First-principles data

DD-RSH-CAM predicts that a ruthenium dopant on a vanadium site (Ru_V) in aluminium orthovanadate (#216) (1 in 4) has a theoretical E_gap (HOMO-LUMO) of 5.522 eV, a cell spin magnetic moment of 1 Bohr magnetons and a highest spin moment of any atom of 0.588 Bohr magnetons.